[r2SCAN+rVV10 with HSE06 band edges] R-3c Al2O3(0001) on R-3c AlF3(0001), fit 2: valence offset (film less substrate) = 3.19 eV, conduction offset (film less substrate) = 0.643 eV
[r2SCAN+rVV10 with HSE06 band edges] Ag2SeO4(011)/GaSb(110) heterojunction: valence offset (film less substrate) = -2.12 eV, conduction offset (film less substrate) = -0.698 eV
[r2SCAN+rVV10 with HSE06 band edges] CoSn(10-10) contact on Bi2MoO6(110) (remark: this method failed a lab check: a barrier's change between two metals on one substrate): electron barrier = 0.271 eV, hole barrier = 2.77 eV
[r²SCAN] Y5ZrN6 (space group C2/m): formation energy = -2.0 eV per atom
[r2SCAN+rVV10] TaAu (space group P4/mmm): work of adhesion to MgO(001) by r2SCAN+rVV10 = 3.17 J/m²
[r2SCAN+rVV10] In(101)/TiSi2(111) [Fddd] junction: work of separation = 1.20 J/m², shortest distance across = 2.69 Å, contact potential = -0.609 eV
[r2SCAN+rVV10] TiN(100)/Cs2S3(110) junction (remark: this method failed a lab check: work of separation): work of separation = 0.406 J/m²
[dielectric-dependent PBE0] GaN covered by amorphous Hf2La2O7 (remark: a learned potential made the glass): calculated insulator gap = 5.77 eV